Compound  Case  Method  C-H distance in the transition state (breaking bond) [Å]  Magnitude of the transition state's imaginary frequency (rigid slab) [cm-1]  Net Bader charge on the adsorbate in the transition state [e]  Zero-point correction to the forward barrier [eV]
the reaction cyclo[C(CH2CH3)CH2CHCHCHCH]* → PhEt* + H* on Ru(10-15)  PhEt: ethylbenzene  rev-vdW-DF2  1.25  121  -0.25  -0.11